TlIn3S3 in No. 58, temperature: 600, bands: hse06, carriers: holes, doping: 19 by perturbation theory (r2SCAN) => electronic permittivity, as AMSET was given it 9.2
Cu2HgTiSe4 in No. 111, temperature: 600, bands: hse06, carriers: holes, doping: 19 by perturbation theory (r2SCAN) => electronic permittivity, as AMSET was given it 7.4
rock-salt InN in Fm-3m by perturbation theory (r2SCAN) => electronic permittivity, as AMSET was given it 8.9
stannite-type Cu2HgSiTe4, temperature: 600, bands: hse06, carriers: electrons, doping: 19 by perturbation theory (r2SCAN) => electronic permittivity, as AMSET was given it 13.9
Ba2SiSb4 in No. 122, temperature: 300, bands: hse06, carriers: holes, doping: 19 by perturbation theory (r2SCAN) => electronic permittivity, as AMSET was given it 13.7
Ba3MgTe2S3 in P21 by perturbation theory (r2SCAN) => electronic permittivity, as AMSET was given it 5.7
Hg3ZnS4 in I-42m, temperature: 600, bands: hse06, carriers: electrons, doping: 19 by perturbation theory (r2SCAN) => electronic permittivity, as AMSET was given it 8.8
pyrite-type germanium dioxide, temperature: 300, bands: hse06, carriers: electrons, doping: 19 by perturbation theory (r2SCAN) => electronic permittivity, as AMSET was given it 4.9